Computed values

Formula, Symmetry, Method, Remark, Result, expt.
HINa2S, "R3m, No. 160", HSE06+D3, -, theoretical minimum vertical gap between the valence and conduction bands 4.80 eV; mass density 3.15 g cm⁻³; E_hull (compound itself excluded from the hull) -6 meV/atom, -
Br2CdF8, "P4/mcc, No. 124", HSE, -, theoretical minimum vertical gap between the valence and conduction bands 4.19 eV, -
CsO8P2Ta, "P-3, No. 147", HSE, -, theoretical minimum vertical gap between the valence and conduction bands 5.44 eV, -
O3Pb2Rb2, "R-3m, No. 166", HSE, -, theoretical minimum vertical gap between the valence and conduction bands 2.30 eV; mass density 6.01 g cm⁻³; E_hull (compound itself excluded from the hull) 22 meV/atom, -
NaNbTe2, P63/mmc, HSE, -, theoretical minimum vertical gap between the valence and conduction bands 1.18 eV, -
Mg5Zn3Ta4O18, P3, HSE, -, theoretical minimum vertical gap between the valence and conduction bands 5.40 eV, -
In3AlF6, Pnnm, HSE, -, theoretical minimum vertical gap between the valence and conduction bands 1.89 eV, -
arsenopyrite-type FeSSb, -, HSE, -, theoretical minimum vertical gap between the valence and conduction bands 1.66 eV, -
BePo, "P63mc, No. 186", HSE, -, theoretical minimum vertical gap between the valence and conduction bands 2.46 eV; mass density 7.26 g cm⁻³; E_hull (compound itself excluded from the hull) 5 meV/atom, "BePo (sphalerite, F-43m): density = 7.3 g/cm³"
LiF, R3m, HSE, -, theoretical minimum vertical gap between the valence and conduction bands 10.00 eV, LiF (Fm-3m): band gap = 13.6 eV (direct)
CsO3Ta, "Pmma, No. 51", HSE, -, theoretical minimum vertical gap between the valence and conduction bands 4.60 eV, -
Bi2Po2Te, P-3m1, rev-vdW-DF2, -, theoretical minimum vertical gap between the valence and conduction bands 0.17 eV, -
CdIn4MgSe8, "F-43m, No. 216", HSE, -, theoretical minimum vertical gap between the valence and conduction bands 1.44 eV, -
BaAuH, P4/nmm, HSE, -, theoretical minimum vertical gap between the valence and conduction bands 1.16 eV, -
InF3·3H2O, "Pc, No. 7", HSE, -, theoretical minimum vertical gap between the valence and conduction bands 6.79 eV, -
Cs2O7P2Sn, "P4bm, No. 100", HSE, -, theoretical minimum vertical gap between the valence and conduction bands 4.81 eV, -
Na2Se4TaTl, "Fmm2, No. 42", HSE, -, theoretical minimum vertical gap between the valence and conduction bands 2.60 eV, -
ClNaO3, "R3m, No. 160", HSE, -, theoretical minimum vertical gap between the valence and conduction bands 6.54 eV, -
CaCl3I, "P2/m, No. 10", HSE, -, theoretical minimum vertical gap between the valence and conduction bands 2.93 eV; bandgap calculated with spin–orbit coupling (SOC) 2.75 eV, -
BiO4Pa, "I41/amd, No. 141", HSE, -, theoretical minimum vertical gap between the valence and conduction bands 3.70 eV, -
AgBr2PSr2, "R-3m, No. 166", HSE, -, theoretical minimum vertical gap between the valence and conduction bands 1.41 eV, -
KNa2PO4, P21/m, HSE, -, theoretical minimum vertical gap between the valence and conduction bands 6.23 eV, -
DyO6Pb2Ta, "R3, No. 146", HSE, 4f levels left out, theoretical minimum vertical gap between the valence and conduction bands 4.06 eV, -
Pb2Sb2Sr, "P-3m1, No. 164", r²SCAN, -, theoretical minimum vertical gap between the valence and conduction bands 0.12 eV, -
GaSe, "C2/m, No. 12", HSE, -, theoretical minimum vertical gap between the valence and conduction bands 2.55 eV, "GaSe (ε, P-6m2): smallest direct gap = 2.03 eV (single crystal, optical absorption)"
BiF6Na, "R-3, No. 148", r²SCAN, -, theoretical minimum vertical gap between the valence and conduction bands 3.94 eV, -
AgCl3Mg, "R-3, No. 148", HSE, -, theoretical minimum vertical gap between the valence and conduction bands 4.75 eV, -
SbPSO7, P1, r²SCAN, -, theoretical minimum vertical gap between the valence and conduction bands 4.75 eV, -
Ba3Nb6O26Si4, "P31m, No. 157", PBE0, -, theoretical minimum vertical gap between the valence and conduction bands 5.30 eV; mass density 4.51 g cm⁻³, -
Br5ClGa2Sr, "P212121, No. 19", HSE, -, theoretical minimum vertical gap between the valence and conduction bands 4.54 eV, -
ordered Cs0.5Na0.5P, "P212121, No. 19", r2SCAN+rVV10, -, theoretical minimum vertical gap between the valence and conduction bands 1.14 eV, -
B2S2Se2W, "P3m1, No. 156", HSE, -, theoretical minimum vertical gap between the valence and conduction bands 2.76 eV, -